DFT results

## CuHfRbS3 (Cmcm)
r²SCAN results
V/N: 22.4 A^3/atom